{"compound": "CH3OH on the Al-terminated (001) surface of θ-phase CuAl2", "method": "rev-vdW-DF2", "closest O(ads)–Al(surf) contact [Å]": 2.00, "intra-adsorbate C–H bond length [Å]": 1.10, "intra-adsorbate C–O bond length [Å]": 1.46, "intra-adsorbate O–H bond length [Å]": 1.00}
{"compound": "PO on the Al-terminated (100) surface of RuAl", "method": "rev-vdW-DF2", "closest O(ads)–Al(surf) contact [Å]": 1.99, "closest P(ads)–Al(surf) contact [Å]": 2.34, "closest P(ads)–Ru(surf) contact [Å]": 2.80, "intra-adsorbate O–P bond length [Å]": 1.76}
{"compound": "iPrOH adsorbed on bare NiAl(110)", "system": "molecular adsorbate, areal density 1.08 nm⁻²", "method": "vdW-DF2", "shortest bond length between an O atom of the adsorbate and an Al atom of the surface [Å]": 2.05}
{"compound": "iPrOH adsorbed on amorphous Al2O3 with 7.2 F per nm²", "system": "coverage 0.90 per nm², intact", "method": "r²SCAN+rVV10", "remark": "one small patch, and a learned potential made the glass; the surface is metastable, as it has a lower form", "shortest bond length between an O atom of the adsorbate and an Al atom of the surface [Å]": 1.90, "maximum adsorption-induced C–O bond length change [Å]": 0.061, "maximum adsorption-induced C–H bond length change [Å]": -0.011, "maximum adsorption-induced C–C bond length change [Å]": -0.011}
{"compound": "COOH on the Al-terminated (110) surface of Al3Ta", "method": "rev-vdW-DF2", "closest O(ads)–Al(surf) contact [Å]": 1.94, "closest C(ads)–Al(surf) contact [Å]": 2.06, "maximum O–C bond distance in the adsorbate [Å]": 1.33, "intra-adsorbate O–H bond length [Å]": 0.99}
{"compound": "OSiO adsorbate on the Al/Ir-terminated IrAl(110) facet", "method": "rev-vdW-DF2", "closest O(ads)–Al(surf) contact [Å]": 1.83, "closest Si(ads)–Ir(surf) contact [Å]": 2.38, "closest Si(ads)–Al(surf) contact [Å]": 2.59, "intra-adsorbate O–Si bond length [Å]": 1.62}
{"compound": "HOAc on a clean AlN(10-10) surface", "system": "molecular adsorbate, areal density 1.08 nm⁻²", "method": "r²SCAN+rVV10", "remark": "at best metastable, as a reacted form is lower in r2SCAN+rVV10", "shortest bond length between an O atom of the adsorbate and an Al atom of the surface [Å]": 1.76, "shortest bond length between an C atom of the adsorbate and an N atom of the surface [Å]": 1.53, "d_min(H···N) for O-H···N hydrogen bonds donated by the adsorbate [Å]": 1.86, "maximum adsorption-induced C–O bond length change [Å]": 0.209, "maximum adsorption-induced C–C bond length change [Å]": 0.021, "maximum adsorption-induced O–H bond length change [Å]": 0.018}
{"compound": "OSiO adsorbate on the Al/Co-terminated CoAl(110) facet", "method": "rev-vdW-DF2", "closest O(ads)–Al(surf) contact [Å]": 1.87, "closest Si(ads)–Co(surf) contact [Å]": 2.15, "closest Si(ads)–Al(surf) contact [Å]": 2.55, "intra-adsorbate O–Si bond length [Å]": 1.61}
{"compound": "atomic O adsorbed on Al-terminated Al3Ti(110)", "method": "rev-vdW-DF2", "closest O(ads)–Al(surf) contact [Å]": 1.79, "closest O(ads)–Ti(surf) contact [Å]": 2.15}
{"compound": "O2 on an otherwise clean Al(111) surface", "system": "coverage 0.91 per nm², reacted: split into 2 × O (on Al), 1 O-O bond opened", "method": "rev-vdW-DF2", "shortest bond length between an O atom of the adsorbate and an Al atom of the surface [Å]": 1.84}
{"compound": "acac adsorbed on Al/Sc-terminated Al3Sc(111)", "system": "acac: acetylacetonate", "method": "rev-vdW-DF2", "closest O(ads)–Al(surf) contact [Å]": 1.95, "closest O(ads)–Sc(surf) contact [Å]": 2.17, "largest C-C bond length inside the adsorbate [Å]": 1.49, "intra-adsorbate C–O bond length [Å]": 1.33}